Computed values

Q: What does GGA-PBEsol give for tetragonal TiNbO4 (No. 119) (ε_[001] = +2%, uniaxial)?
A: The DOS near EF (about ±0.2 eV) is 0.630 states/eV per atom, the spin polarization near the Fermi level is 62.59 %, the maximum local spin moment is 0.363 μB, the ΔE vs. the undeformed cell is 1.097 meV atom⁻¹ and the uniaxial stress (tension positive) is 1.525 GPa.

Q: What does GGA-PBEsol give for tetragonal Hf2NbZn (No. 123)?
A: The volume per atom is 18 Å³ per atom.